Computed values

Compound; Symmetry; Functional; Result
Ni3Ir; I4/mmm; r2SCAN; "magnetisation 0.77 T; spin polarisation at Fermi level -50 %"
Nb4MoS10; R3m; r²SCAN+rVV10; "magnetisation 0.13 T; spin polarisation at Fermi level -75 %"
CsYPuBr6; P-31c; r²SCAN+U; magnetisation 0.18 T
ZrCo4Ge6; I-42m; r2SCAN; "magnetisation 0.088 T; spin polarisation at Fermi level 14 %"
Mg2MnSnO6; R3; r²SCAN+U; magnetisation 0.34 T
Ni4Rh; I4/mmm; r2SCAN; "magnetisation 0.81 T; spin polarisation at Fermi level -70 %"
TiRh2P12; C2/c; r2SCAN; "magnetisation 0.020 T; spin polarisation at Fermi level -49 %"
Ba5BiP2; I4/mcm; r²SCAN+rVV10; "magnetisation 0.038 T; spin polarisation at Fermi level 81 %"
Ce(HSeO3)(SeO3); Pca21; r²SCAN+rVV10; magnetisation 0.042 T
CsK2TiF6; P21/c; r²SCAN+U; magnetisation 0.062 T
NiCo2FeSe6; R3; r2SCAN; "magnetisation 0.21 T; spin polarisation at Fermi level 13 %"
BaRhBiAs; P4/nmm; r²SCAN+rVV10; "magnetisation 0.052 T; spin polarisation at Fermi level 8 %"
TiTa5Fe6; Immm; r2SCAN; "magnetisation 0.34 T; spin polarisation at Fermi level 64 %"
La4AuAsTe2; P2/m; r²SCAN+rVV10; "magnetisation 0.027 T; spin polarisation at Fermi level 3 %"
MnNiCuAl; F-43m; r2SCAN; "magnetisation 0.96 T; spin polarisation at Fermi level -22 %"
Ba4CrPa3O12; Im-3m; r2SCAN; "magnetisation 0.035 T; spin polarisation at Fermi level -100 %"